Simulation summary

Al1 O3 Y1 (R32) | RPBE | CBM effective mass 0.50 m₀